Computed values

## SnHgCu2SSe3 [Cm]
DFT (PBEsol) results
reflectance at 589 nm: 30.68 %
refractive index at 589 nm: 2.951
extinction coefficient at 589 nm: 1.190
refractive index at 193 nm: 1.894
extinction coefficient at 193 nm: 1.891

## MnCdSe2 [Cm], -1.6% biaxial strain in the (001) plane
mBJ results
net magnetic moment: 0.0 μB per atom

## ZnCdTl2F6 [Fm-3m]
HLE16 results
mean electron effective mass: 0.79 electron masses

## GaInPu2 [P4/mmm]
DFT (PBEsol) results
density of states within about 0.4 eV of the Fermi level: 2.054 states/eV per atom
shear modulus (Hill average): 38.55 GPa
Young's modulus (Hill average): 97.18 GPa
elastic constant C11: 98.85 GPa
elastic constant C12: 33.24 GPa
elastic constant C13: 57.67 GPa

## AlAuSe2 [R3m]
SevenNet-0 (machine-learned potential) results
lowest optical phonon at the zone centre (negative if imaginary): 30.15 cm⁻¹

## NiCuAl4Ru6 [P3m1]
PET-OMat-S (machine-learned potential) results
formation energy: 0.0 eV per atom

## AlIn2Se3 [P1], +3.6% uniaxial strain along [010]
rev-vdW-DF2 results
calculated band gap: 0.4 eV

## La3BiSe2 [P-3m1], at 1.5 GPa
HSE06 hybrid DFT results
density of states within about 0.2 eV of the Fermi level: 0.355 states/eV per atom

## monoclinic gallium(III) sulfide, +1.2% biaxial strain in the (001) plane
HSE06 hybrid DFT results
longest distance from Ga to its first shell of neighbours: 2.343 Å
strain normal to the (001) plane: -0.088 %

## SrRhAs [P213]
HSE06 hybrid DFT results
remark: doubtful: it includes the strain energy of another functional's geometry
formation energy: -1.0 eV per atom

## InZnY [P6_3/mmc]
r2SCAN meta-GGA results
density: 6.587 g/cm³
mean distance to the nearest neighbour: 2.856 Å
lattice constant a: 4.616 Å
lattice constant c: 7.354 Å
shortest distance from In to another atom: 2.665 Å

## ScCoSiC [Pmc21]
HSE06 hybrid DFT results
formation energy: 0.0 eV per atom

## BiCdO2F [P2_1/m]
vdW-DF2 results
formation energy: -1.7 eV per atom

## Anh-B (Mg14Si5O24)
DFT (PBEsol) results
remark: without LO-TO splitting
highest zone-center phonon frequency: 1019 cm⁻¹

## AlHfGe [Cmcm], +1.5% biaxial strain in the (001) plane
DFT (PBEsol) results
density of states within about 0.2 eV of the Fermi level: 0.419 states/eV per atom
energy relative to the unstrained cell: 3.530 meV/atom
mean in-plane stress, positive in tension: 2.261 GPa

## coesite (SiO2) [C2/c], -0.8% biaxial strain in the (010) plane
HSE06 hybrid DFT results
lattice constant a: 7.135 Å
lattice constant b: 12.47 Å
lattice constant c: 7.121 Å
density: 2.906 g/cm³
mean distance to the nearest neighbour: 1.608 Å
shortest distance from Si to its first shell of neighbours: 1.599 Å
experimental value: SiO2 (coesite, C2/c): a = 7.143, c = 12.36 Å (296 K, monoclinic setting with gamma = 120 deg, X-ray diffraction, on the paper's own axes); unstrained SiO2 (α tridymite, C2/c): density = 2270 kg/m³

## TiGeO4 [I-4m2]
HSE06 hybrid DFT results
elastic constant C33: 276.4 GPa
elastic constant C44: 68.85 GPa
Poisson's ratio (Hill average): 0.335
longitudinal speed of sound in a polycrystal: 8.215 km/s
transverse speed of sound in a polycrystal: 4.096 km/s
elastic Debye temperature: 617.1 K

## K2MgCl2I2 [I4/mmm], at 2 GPa
QSGW results
onset of strong absorption (10 per μm): 8.188 eV
reflectance at 589 nm: 6.703 %
refractive index at 589 nm: 1.699
extinction coefficient at 589 nm: 0.000
refractive index at 193 nm: 1.942
extinction coefficient at 193 nm: 0.000

## Zn2Ca3BaN2As2 [Pm]
HSE06 hybrid DFT results
onset of strong absorption (10 per μm): 2.699 eV
reflectance at 589 nm: 25.60 %
refractive index at 589 nm: 3.048
extinction coefficient at 589 nm: 0.033
refractive index at 193 nm: 1.747
extinction coefficient at 193 nm: 1.587

## C10H8I2N2Pt [C2/c]
r2SCAN+D3(BJ) results
remark: without LO-TO splitting
highest zone-center phonon frequency: 3210 cm⁻¹

## AlGaIn2P4 [R3m], -1.6% biaxial strain in the (0001) plane
PBE0 results
calculated smallest direct gap: 2.478 eV

## MoMgN2 [P6_3/mmc]
r2SCANh results
calculated smallest direct gap: 2.342 eV

## Ba6SSe3Te2 [C2/m], -1.6% biaxial strain in the (100) plane
HSE06 hybrid DFT results
calculated band gap: 2.4 eV

## Mo3Co3Ru2 [Pmm2]
r2SCAN meta-GGA results
remark: doubtful
density of states within about 0.2 eV of the Fermi level: 0.936 states/eV per atom